1. 4H-CSi [#186], Mg_Si-N_C complex, 4H polytype, charge +1, spin 1, on the hexagonal site of C and the quasi-cubic site of Si, about Cs symmetry: HSE06 (remark: such values missed their lab check; not corrected for spin contamination) spin-spin contribution to the zero-field splitting D 1522 MHz, spin-spin ZFS parameter abs(ESS) 202 MHz